Calculated properties

According to PET-OMAD-S (machine-learned potential), the V_Te× defect (next to 3 Sb) in Sb2 Sn2 Te5 (P3̄m1) (supercell size: 36 atoms, reference: pure elements) (remark: doubtful: it includes the strain energy of another functional's geometry) has an E_form of 1.43 eV.